Simulation summary

TiScSbO6 (P312, trigonal) was studied in TASK, where its calculated TASK band gap indirectness (E_dir − E_g) equals 0.11 eV.
Within r²SCAN, the (110) face of CrKCs2F6 (Fm-3m, cubic) is found to have a surface energy of 0.41 J m-2.